Calculated properties

PBE run on Al4 C4 Zr1 (P-3m1), +1% uniaxial deformation along [1-100] finished: near-Fermi-level density of states (DOS, window half-width ≈ 0.4 eV) = 0.121 states/eV per atom, strain energy = 1.049 meV per atom, uniaxial tensile stress (negative in compression) = 2.900 GPa
PBEsol run on ordered NiZn0.5Hg0.5Sb2 (P-3m1) finished: near-Fermi-level density of states (DOS, window half-width ≈ 0.4 eV) = 0.398 states/eV per atom
LAK run on ordered WVSe1.5Te2.5 (P3m1), (0001)-layered antiferromagnetic order finished: near-Fermi-level density of states (DOS, window half-width ≈ 0.4 eV) = 0.276 states/eV per atom, largest on-site spin moment = 1.217 μ_B
optB88-vdW run on Ta2W2S5Se3 (Cm), +1.5% biaxial strain in the (100) plane finished: near-Fermi-level density of states (DOS, window half-width ≈ 0.4 eV) = 0.398 states/eV per atom, strain energy = 6.735 meV per atom, average in-plane normal stress (+ tensile, − compressive) = 3.476 GPa
LDA run on Ti3SiSe8 (C2/m) finished: near-Fermi-level density of states (DOS, window half-width ≈ 0.4 eV) = 0.373 states/eV per atom
PBE+D3(BJ) run on Mo1 S8 Ti3 (P-6m2), +2.4% uniaxial deformation along [11-20] (remark: doubtful) finished: near-Fermi-level density of states (DOS, window half-width ≈ 0.4 eV) = 0.277 states/eV per atom
GFN1-xTB (tight binding) run on Mo1 Se8 Ti3 (P-6m2) (remark: doubtful: it relaxed to a cell whose proportions differ from the given one's by over 8%) finished: near-Fermi-level density of states (DOS, window half-width ≈ 0.4 eV) = 0.827 states/eV per atom
PBEsol run on W3Ru8Al (R3m) finished: near-Fermi-level density of states (DOS, window half-width ≈ 0.4 eV) = 1.157 states/eV per atom
PBE run on VMnAlC (P3m1), P3m1 order with 17% unlike pairs finished: near-Fermi-level density of states (DOS, window half-width ≈ 0.4 eV) = 0.662 states/eV per atom, degree of spin polarisation around E_F = 0.80 %, largest on-site spin moment = 2.112 μ_B, energy relative to the ordered P-6m2 structure = -9.241 meV per atom
AM05 run on Fe (I4/mmm), -3.6% biaxial strain in the (110) plane finished: near-Fermi-level density of states (DOS, window half-width ≈ 0.4 eV) = 1.475 states/eV per atom, highest zone-center phonon frequency of the computed cell = 271.1 cm⁻¹, largest on-site spin moment = 0.609 μ_B, strain energy = 33.88 meV per atom, average in-plane normal stress (+ tensile, − compressive) = -15.54 GPa; vs measured: unstrained Fe (γ (fcc)): ordered moment 0.7 μB (for Fe, precipitates in fcc copper, 1.5-4.6 K, neutron diffraction)
SCAN run on Sr2Pt5Cd5 (P-6m2) finished: near-Fermi-level density of states (DOS, window half-width ≈ 0.4 eV) = 0.389 states/eV per atom
rev-vdW-DF2 run on N6 Ta5 (P63/mcm) (remark: doubtful) finished: near-Fermi-level density of states (DOS, window half-width ≈ 0.4 eV) = 0.276 states/eV per atom
LDA run on Hg4Cr2As3I3 (Pm), +1.5% biaxial strain in the (100) plane, other dimensions held finished: near-Fermi-level density of states (DOS, window half-width ≈ 0.4 eV) = 0.246 states/eV per atom, degree of spin polarisation around E_F = 73.08 %, largest on-site spin moment = 4.255 μ_B
SCAN run on Ge2Si5C5 (P3m1), at 2 GPa finished: near-Fermi-level density of states (DOS, window half-width ≈ 0.4 eV) = 0.201 states/eV per atom
TPSS run on Al6 Ni1 Pt2 Ru3 (Cmmm) finished: near-Fermi-level density of states (DOS, window half-width ≈ 0.4 eV) = 0.280 states/eV per atom
LDA run on Ga1 Sb1 (Pmmn) (remark: doubtful: the cells may differ in a second way, such as a distortion that only some of them made, so their differences needn't come from the stated change) finished: near-Fermi-level density of states (DOS, window half-width ≈ 0.4 eV) = 0.488 states/eV per atom